Calculated properties

| formula | space group | case | functional | remark | result |
|---|---|---|---|---|---|
| hexagonal 4H-KTaO3 | - | zero-stress equilibrium geometry, P21 symmetry | r2SCAN+rVV10 | not checked against measurements; the 4H hexagonal cell's phonons weren't tested | mean bond length of K 2.942 Å; effective coordination number of K 11.5; mean bond length of Ta 1.978 Å; effective coordination number of Ta 5.6 |
| oxygen vacancy (V_O) with adjacent lanthanum-for-hafnium substitution (2 La for 2 Hf) near the interface of amorphous InGaZnO4 with amorphous HfO2 | - | 0.0 Å from interface 1 on the amorphous HfO2 side | HISS | one site in one model; shallow levels aren't counted; includes a wider rearrangement of the stack | stable charge across the gap of amorphous InGaZnO4 0.00 e |
| cubic carbon | Fd-3m | extrinsic SF on (111), periodic images 51 Å apart | HSE06 on r2SCAN geometries | a shift away from the gap comes only from the repetition | calculated band gap narrowing 0.001 eV; valence band edge relative to the perfect crystal's 0.037 eV; conduction band edge relative to the perfect crystal's 0.035 eV |
| a-InGaZnO4 at a low density of 5.53 g/cm³ | - | O atom (neighbours Zn at 2.03 Å (which has 4 O), In at 2.05 Å (4 O), In at 2.10 Å (5 O); 2.81 Å from the defect) at an O vacancy holding one H (charge +1; as H on metal; the missing O was bonded to 3 In and 1 Ga; nearest metals Ga at 1.9 Å, In at 2.3 Å, In at 2.4 Å, In at 2.5 Å and In at 3.0 Å) | r2SCAN ΔSCF | not checked against measurements; a learned potential made the glass; without the cell's charged background, about 0.2 eV higher per unit of positive charge | core-level O 1s binding-energy shift (relative to its element's mean in the defect-free film) 0.27 eV |
| N_S in free-standing puckered monolayer SnS | - | - | r2SCAN+rVV10 | such values missed their lab check | transition level above valence band (+1/0) 0.05 eV; transition level below conduction band (+1/0) 1.82 eV; transition level relative to the vacuum level (+1/0) -4.90 eV; transition level above valence band (0/-1) 0.54 eV; transition level below conduction band (0/-1) 1.33 eV; transition level relative to the vacuum level (0/-1) -4.41 eV |
| amorphous carbon-doped silicon oxide (SiCOH) with a methyl/Si molar ratio of two thirds (represented by Si27C18O45H54) | - | reaction Si-O + HF → Si-F + H-O of one molecule with one Si-O bond, at one 1.63 Å bond picked for a low transition state, with the attacked Si bonded to 3 O and 1 C, and the leaving O to 2 Si at an angle of 134° to the bond, before the molecule comes | r2SCAN+rVV10 | the glass is a bond-switching model | Bader charge of the attacked Si 3.14 e; Bader charge of the leaving O -1.64 e |
| clean W(110) | - | Cl atom (bonded to 3 W of the surface) of reacted HfCp2Cl2 (split into C10H9ClHf (on W), H (on W) and Cl (on W)), adsorbed at an areal density of 0.88/nm² | r2SCAN ΔSCF on r2SCAN+rVV10 geometries | not checked against measurements; other products may be lower | core-level Cl 2p3/2 binding-energy shift (relative to Cl bonded to Hf in gaseous HfCp2Cl2, after adding the adsorbate-free surface's work function) 0.45 eV; initial-state part of the Cl 2p3/2 shift (relative to Cl bonded to Hf in gaseous HfCp2Cl2, after adding the adsorbate-free surface's work function) 3.18 eV; final-state (screening) part of the Cl 2p3/2 shift (relative to Cl bonded to Hf in gaseous HfCp2Cl2, after adding the adsorbate-free surface's work function) -2.73 eV |
| aqueous conversion of [Zn(C3H10N2)(H2O)4]²⁺ (octahedral, singlet, ligand bound by 2 amine N) to [Zn(C3H10N2)(H2O)3]²⁺ (trigonal bipyramidal, singlet, ligand bound by 2 amine N) | - | balanced by liquid water; ligand, in any protonation state: 1,3-diaminopropane | LC-ωPBE-D3(BJ)/SMD//B3LYP-D4 with no outer waters | not checked against measurements | standard Gibbs energy change at 25 °C -5.4 kJ/mol |
| an isolated pair of neutral Na and Al atoms | - | lowest electronic state found, relative to the separate atoms | scalar-relativistic ωB97M-V | not checked against measurements | interaction energy (0.1 Å apart) 10698.4 eV; interaction energy (0.125 Å apart) 7515.5 eV; interaction energy (0.15 Å apart) 5558.2 eV; interaction energy (0.2 Å apart) 3323.2 eV; interaction energy (0.25 Å apart) 2110.4 eV; interaction energy (0.3 Å apart) 1397.5 eV |
| reaction Al(OSiH3)(g) + e⁻ → Al⁺(g) + SiH3O⁻(g) + e⁻ | - | - | CCSD(T)//ωB97X-D3(BJ) | not checked against measurements | thermochemical threshold energy at 0 K 8.70 eV |
| zinc blende Al0.67Sc0.33N with compensating vacancies on 4.17% of the cation sites and compensating vacancies on 4.17% of the N sites | - | stress-free, one quasi-random Al30Sc16N46 cell | r2SCAN+rVV10 | - | volume per cation site 23.21 Å³ |
| Co(CH2CHCH2)(CO)* → Co(CO)* + CH2CHCH2* on Co(0001) | - | - | RPBE//rev-vdW-DF2 | this method puts whole depositions too far uphill | reaction energy (each species adsorbed separately) 0.19 eV |
| clean (-111) face of ZrO2 in the monoclinic phase | - | Si atom (bonded to N and 3 C) of intact adsorbed SiMe3(NMe2), adsorbed at an areal density of 0.75/nm² | HSE06 ΔSCF on r2SCAN+rVV10 geometries | not checked against measurements | core-level Si 2p3/2 binding-energy shift (relative to Si bonded to N and 3 C in gaseous SiMe3(NMe2)) 0.27 eV |
| TiN(111), with a full layer of NH in the places of the next N | - | band of the N-H stretch of NH bonded to three Ti (12 modes per cell), A_cell = 0.9 nm² | rev-vdW-DF2 | not checked against measurements; an idealized termination | infrared intensity (per cell, field normal to the surface) 0.5 km/mol |
| bare Ru(0001) | - | reaction Ru(EtCp)2 → C14H17Ru* + H* (by C-H scission; Ru(EtCp)2 = bis(ethylcyclopentadienyl)ruthenium) at a full inhibitor layer of pyridine (bound by pyridine → pyridine*; 2.5 per nm²), 1.57 nm² cell, gas at 10 Pa | transition-state theory on r2SCAN+rVV10 | not checked against measurements; other bonds change too; the inhibitors move aside, over an unknown barrier; with estimated vibrations | Arrhenius activation energy of the reaction from the adsorbed state (250 °C) 0.71 eV; log10 of the prefactor of the reaction from the adsorbed state in s⁻¹ (250 °C) 12.8; log10 of the rate constant of the reaction from the adsorbed state in s⁻¹ (250 °C) 6.0; log10 of the reverse rate constant in s⁻¹ (250 °C) 6.1; log10 of the reaction probability per collision (250 °C) -4.4 |
| borosilicate glass with four B to 15 Si (modelled as Si30B8O72) | - | one Ar atom, at one cell's bottleneck, in a ring of 6 Si, 2 B and 8 O atoms, centred 2.02 Å from the nearest atom of the undisturbed glass, closest contact Ar to O 2.57 Å | PBE0-D3(BJ) on r2SCAN+rVV10 geometries | not checked against measurements; the glass is a bond-switching model | barrier to permeation (highest point of the easiest path through the glass, relative to the free gas) 1.36 eV; barrier to diffusion (highest point of the easiest path through the glass, relative to the lowest site) 1.61 eV |
| an O vacancy in amorphous In-Ga-Zn oxide (In:Ga:Zn = 1:2:1) | - | Fermi level at the conduction band minimum, against ½O2 | HSE06 (relaxed in HSE06) | a learned potential made the glass; not checked against measurements | standard deviation over sites of the formation energy (charge +2) 0.76 eV; standard deviation over sites of the formation energy (charge 0) 0.29 eV |
| x = 1.5 composition of a-SiOₓ modeled by Si44O66 | - | reaction Si-O + H2O → Si-OH + H-O of one molecule with one Si-O bond, one bond selected for low E_product, r = 1.63 Å, θ(Si–O–Si) = 153°, nearest neighbors of attacked Si: 4 O, of leaving O: 2 Si | r2SCAN+rVV10 | this method missed its lab check on reaction energies; the glass is a bond-switching model | reaction energy (from the free gas and the empty glass, negative if favourable) -0.45 eV |
| wurtzite Al0.67Sc0.33N with Y on 16.7% of the cation sites | - | (0001) film at -2% biaxial strain, one quasi-random Al24Sc16Y8N48 cell | r2SCAN meta-GGA | the same calculation in r2SCAN+rVV10 missed its lab check | electromechanical coupling kt² 16.3 % |
| tetragonal titanium trialuminide | I4/mmm | substitutional Ru impurity at the Ti site (Ru_Ti), D0_22 structure | r2SCAN meta-GGA | not checked against measurements | formation energy relative to that of Ru's most stable site (extreme Al-rich limit, where a native defect costs no energy) 0.00 eV; formation energy relative to that of Ru's most stable site (extreme Ti-rich limit, where a native defect costs no energy) 0.05 eV; formation energy relative to that of Ru's most stable site (chemical potentials midway between their two extremes) 0.00 eV |
| gaseous GeHBr2 | - | name: dibromogermyl radical | B2GP-PLYP-D3(BJ)//ωB97X-D3(BJ) | not checked against measurements | vertical ionization energy 8.85 eV; adiabatic ionization energy 7.89 eV; vertical electron affinity 2.21 eV; adiabatic electron affinity 3.07 eV; anion vertical detachment energy 3.63 eV |
| cleavage of chlorine from surface-bound AlClI3, with AlI3 and Cl both staying adsorbed, on θ-CuAl2(001) terminated by aluminum | - | - | optB88-vdW//rev-vdW-DF2 | the same calculation in rev-vdW-DF2 missed its lab check; an adsorbate has partly split; no saddle was found on the path; the top lies below the separated reactants or products | energy of the proposed path's top above the adsorbed reactant -0.07 eV |
| hexagonal tantalum disilicide | P6222 | stacking fault with (0001) as the fault plane, fault vector 1/6[2-1-10] | RPBE on r2SCAN geometries | the same calculation in r2SCAN missed its lab check | fault energy 327 mJ/m² |
| amorphous Ga-Zn mixed oxide with a molar Ga-to-Zn ratio of 1:1 | - | Ga atom (bonded to 4 O; 2.24 Å from the defect) at interstitial H (charge -1; as H on metal; nearest metals Zn at 1.6 Å, Ga at 2.2 Å, Ga at 2.4 Å, Ga at 2.9 Å and Ga at 3.0 Å) | r2SCAN meta-GGA | such values missed their lab check; a learned potential made the glass; usually not the lowest form at this charge; the sign means little, as η is near 1 | quadrupole coupling C_Q of ⁷¹Ga -22.6 MHz; field-gradient asymmetry η 0.97 |